Calculated properties

crystal & symmetry & system & theory & remark & bulk modulus [GPa] \\
\hline
NiPtMn$_{2}$N & P4/mmm, tetragonal & P = 10 GPa & PBEsol & - & 235 \\
Mg$_{5}$ZnSe$_{4}$Te$_{2}$ & P3m1, trigonal & - & PBEsol & - & 45 \\
Li$_{2}$RbTlTe$_{2}$ & P4mm, tetragonal & at the lattice parameters of CsRbLi$_{2}$Te$_{2}$ & MACE-MPA-0 (machine-learned potential) & - & 10 \\
Cu$_{3}$NiMg$_{2}$ & R$\bar{3}$m, rhombohedral & - & PET-OMat-S (machine-learned potential) & - & 100 \\
SnCoCuTe$_{4}$ & Imma, orthorhombic & - & PBEsol & - & 65 \\
Cu3Mg & Pm-3m & - & SevenNet-0 (machine-learned potential) & - & 96 \\
Ca4HgPb2 & R-3m & - & PBEsol & - & 35 \\
Al3SbO7 & R3m & on the lattice of Al3PO7 & MACE-MPA-0 (machine-learned potential) & - & 169 \\
TaRhCoZn & F-43m & - & r2SCAN & doubtful: the cell is unstable against strain in DFT & 208 \\
Ce$_{2}$S$_{2}$Te & P$\bar{3}$m1, trigonal & at the lattice parameters of Lu$_{2}$S$_{2}$Te & PBEsol & - & 83 \\
Zr2Au2C & R-3m & - & PBEsol & - & 148 \\
Au$_{2}$Cs$_{3}$I & P4/mmm, tetragonal & - & MACE-MPA-0+D3(BJ) (machine-learned potential) & - & 14 \\